{"formula": "La3Al2O7", "sg": "I4/mmm", "xc": "r²SCAN", "mass per unit volume [g/cm^3]": 6.73, "energy relative to the most stable decomposition products [meV per atom]": 63, "cohesive energy [eV atom⁻¹]": 6.72, "total density of states (TDOS) at E_F [per eV per atom]": 0.19}
{"formula": "Ni18MnO20", "sg": "I4/mmm, no. 139", "xc": "r2SCAN+U", "mass per unit volume [g/cm^3]": 6.52, "energy relative to the most stable decomposition products [meV per atom]": 6}
{"formula": "Al4GeC4", "sg": "P63mc, no. 186", "xc": "r2SCAN+rVV10", "mass per unit volume [g/cm^3]": 3.66, "energy relative to the most stable decomposition products [meV per atom]": 114, "cohesive energy [eV atom⁻¹]": 5.61}
{"formula": "barium aluminum borate difluoride (BaAl(BO3)F2)", "sg": "P-62c, no. 190", "xc": "r2SCAN+rVV10", "mass per unit volume [g/cm^3]": 4.55, "energy relative to the most stable decomposition products [meV per atom]": -20, "cohesive energy [eV atom⁻¹]": 6.33}
{"formula": "Co3C", "sg": "Pnma", "xc": "r²SCAN", "mass per unit volume [g/cm^3]": 8.69, "energy relative to the most stable decomposition products [meV per atom]": 234, "cohesive energy [eV atom⁻¹]": 5.21, "total density of states (TDOS) at E_F [per eV per atom]": 0.82, "measured": "density = 8.07 g/cm³ (X-ray density)"}
{"formula": "Ga2TiO5", "sg": "Cmcm", "xc": "r²SCAN", "mass per unit volume [g/cm^3]": 4.99, "energy relative to the most stable decomposition products [meV per atom]": 42, "cohesive energy [eV atom⁻¹]": 5.55}
{"formula": "Co3Al2B2", "sg": "Cmmm, no. 65", "xc": "r2SCAN+rVV10", "mass per unit volume [g/cm^3]": 6.23, "energy relative to the most stable decomposition products [meV per atom]": 46, "cohesive energy [eV atom⁻¹]": 5.36, "total density of states (TDOS) at E_F [per eV per atom]": 0.30}
{"formula": "La2CuAl7", "sg": "P4mm, no. 99", "xc": "r²SCAN", "mass per unit volume [g/cm^3]": 4.33, "energy relative to the most stable decomposition products [meV per atom]": -2, "cohesive energy [eV atom⁻¹]": 4.15, "total density of states (TDOS) at E_F [per eV per atom]": 0.27}
{"formula": "Ti30Ta6C30O", "sg": "P2/m", "case": "no spin", "xc": "r²SCAN", "mass per unit volume [g/cm^3]": 6.49, "cohesive energy [eV atom⁻¹]": 7.26, "total density of states (TDOS) at E_F [per eV per atom]": 0.341}
{"formula": "Y8NbPd7Bi8", "sg": "F-43m, no. 216", "xc": "r²SCAN", "mass per unit volume [g/cm^3]": 8.73, "energy relative to the most stable decomposition products [meV per atom]": 126, "cohesive energy [eV atom⁻¹]": 4.48, "total density of states (TDOS) at E_F [per eV per atom]": 0.03}
{"formula": "Zr3O2", "sg": "R-3c, no. 167", "xc": "r2SCAN+rVV10", "mass per unit volume [g/cm^3]": 7.12, "energy relative to the most stable decomposition products [meV per atom]": 60, "cohesive energy [eV atom⁻¹]": 7.08, "total density of states (TDOS) at E_F [per eV per atom]": 0.16}
{"formula": "ordered Ga0.5Al0.5P", "sg": "P-4m2, no. 115", "xc": "r2SCAN+rVV10", "mass per unit volume [g/cm^3]": 3.25, "energy relative to the most stable decomposition products [meV per atom]": 4, "cohesive energy [eV atom⁻¹]": 4.09}
{"formula": "cubic strontium manganese trioxide", "xc": "r²SCAN", "mass per unit volume [g/cm^3]": 5.81, "energy relative to the most stable decomposition products [meV per atom]": 38, "cohesive energy [eV atom⁻¹]": 5.30}
{"formula": "Ba2Mg6Si3", "sg": "P-62m, no. 189", "xc": "r²SCAN", "mass per unit volume [g/cm^3]": 2.93, "energy relative to the most stable decomposition products [meV per atom]": 49, "cohesive energy [eV atom⁻¹]": 2.85, "total density of states (TDOS) at E_F [per eV per atom]": 0.39}
{"formula": "Rb2ErCl5", "sg": "Pnma, no. 62", "xc": "r2SCAN+rVV10", "mass per unit volume [g/cm^3]": 3.55, "energy relative to the most stable decomposition products [meV per atom]": 8}
{"formula": "CaPt2Al2", "sg": "I4/mmm", "xc": "r²SCAN", "mass per unit volume [g/cm^3]": 8.59, "cohesive energy [eV atom⁻¹]": 5.23, "total density of states (TDOS) at E_F [per eV per atom]": 0.391}
{"formula": "Ca3La2Ag3InF18", "sg": "P3, no. 143", "xc": "PBE0", "mass per unit volume [g/cm^3]": 5.38, "energy relative to the most stable decomposition products [meV per atom]": 28}
{"formula": "Cr2Te4O11", "sg": "P21/c, no. 14", "xc": "r2SCAN+U", "mass per unit volume [g/cm^3]": 5.10, "energy relative to the most stable decomposition products [meV per atom]": -3}
{"formula": "La8Hf15FeIr16", "sg": "P-4m2", "xc": "r²SCAN", "mass per unit volume [g/cm^3]": 12.95, "energy relative to the most stable decomposition products [meV per atom]": 26, "cohesive energy [eV atom⁻¹]": 7.00, "total density of states (TDOS) at E_F [per eV per atom]": 0.83}
{"formula": "ordered Ta1.5Nb0.5Se", "sg": "P4mm, no. 99", "xc": "vdW-DF-cx", "mass per unit volume [g/cm^3]": 11.92, "energy relative to the most stable decomposition products [meV per atom]": 4, "total density of states (TDOS) at E_F [per eV per atom]": 0.58}
{"formula": "Tb2Ir2Sn", "sg": "C2/c, no. 15", "xc": "r²SCAN", "mass per unit volume [g/cm^3]": 12.64, "energy relative to the most stable decomposition products [meV per atom]": -12, "total density of states (TDOS) at E_F [per eV per atom]": 0.65}
{"formula": "Cu2ZnSnTe2Se2", "sg": "C2", "xc": "r2SCAN+rVV10", "mass per unit volume [g/cm^3]": 5.92, "energy relative to the most stable decomposition products [meV per atom]": 36, "cohesive energy [eV atom⁻¹]": 3.32}
{"formula": "Cu3Sn", "sg": "P63/mmc, no. 194", "xc": "r2SCAN+rVV10", "mass per unit volume [g/cm^3]": 9.28, "energy relative to the most stable decomposition products [meV per atom]": 13, "cohesive energy [eV atom⁻¹]": 3.96, "total density of states (TDOS) at E_F [per eV per atom]": 0.24, "measured": "Cu3Sn (phase not stated): density = 8.9 g/cm³ (298 K)"}
{"formula": "Ba16YAg8Sc7O32", "sg": "I4/mmm", "xc": "r²SCAN", "mass per unit volume [g/cm^3]": 5.69, "energy relative to the most stable decomposition products [meV per atom]": 8, "cohesive energy [eV atom⁻¹]": 5.48}